First-principles data

Compound & Symmetry & System & Functional & Remark & Result \\
\hline
ScIr₂Ga & Fm3̄m & - & DFT-PBEsol & - & Poisson's ratio νH in the Hill approximation 0.296; polycrystalline P-wave velocity 5.040 km s⁻¹; polycrystalline transverse sound velocity 2.714 km s⁻¹; Debye temperature from elastic constants 367.3 K \\
ZnSbP & P3m1 & - & DFT (LDA) & - & E_f 0.1 eV per atom \\
Zr₂Ir & I4/mcm & - & DFT-PBEsol & - & volume per atom 20 Å^3/atom \\
Zr₄TiCrN₆ & C2/m & - & PBEsol+DMFT & - & maximum PM-phase persistent d-shell moment 1.552 μ_B; largest instantaneous d-shell magnetic moment 2.369 μ_B; quasiparticle mass enhancement factor m*/mb 2.267 \\
FePtNi₁₄ & Amm2 & under biaxial strain of -2.25% in the (100) plane & MACE-MPA-0 (machine-learned potential) & - & volume per atom 11 Å^3/atom \\
AgGa2PSe2 & I-4m2 & - & sX-LDA & - & theoretical lowest direct bandgap 1.090 eV \\
Cd₂MgSbBi & Cmc2₁ & - & DFT-PBEsol & - & D(E) averaged from about 0.2 eV below to about 0.2 eV above EF 0.447 states/eV per atom; polycrystalline shear modulus in the Voigt-Reuss-Hill approximation 6.73 GPa; aggregate Young's modulus Y (VRH) 19.25 GPa; Poisson's ratio νH in the Hill approximation 0.430; polycrystalline P-wave velocity 2.660 km s⁻¹; polycrystalline transverse sound velocity 0.932 km s⁻¹ \\
Co2V2Se3S3 & Pm & - & PBEsol+SOC & - & theoretical E_gap 0.0 eV \\
Pb₄SSe₂Te & C2/m & (001) plane strained biaxially by +1.5%, remaining dimensions unchanged & hybrid DFT (HSE06) & - & theoretical E_gap 0.9 eV \\
phosphorus trioxide & P2₁/m & - & rev-vdW-DF2 & doubtful & reciprocal of the direction-averaged inverse hole effective mass 2.805 m_0 \\
HfSe & P63/mmc & - & SOGGA & doubtful & average vF 4.667 10⁵ m/s \\
Ca₄GeTe₂S₃ & C2 & [100] axis strained uniaxially by -2.4% & r²SCAN0 & - & theoretical E_gap 3.3 eV \\
Zr₄SiN₅ & R3̄m & P = 6 GPa & optPBE-vdW & - & D(E) averaged from about 0.2 eV below to about 0.2 eV above EF 0.355 states/eV per atom \\
α-yttrium disilicate & - & ε = +1% along [001], all other strain components zero & rev-vdW-DF2 & - & theoretical E_gap 4.8 eV \\
Y₆CoBiSb & P6̄ & (101̄0) plane strained biaxially by +3%, remaining dimensions unchanged & OFR2 & doubtful: the average over energy may be far from the value at the Fermi level itself, and can even change the other way & D(E) averaged from about 0.2 eV below to about 0.2 eV above EF 1.306 states/eV per atom \\
Be₂Zn₃S₃Te₂ & R3m & +3.6% shear deformation between [0001] and [11̄00] & hybrid DFT (HSE06) & - & theoretical lowest direct bandgap 1.488 eV; reciprocal of the direction-averaged inverse hole effective mass 0.311 m_0; E_strain 2.447 meV per atom; shearing stress (τ) 1.035 GPa \\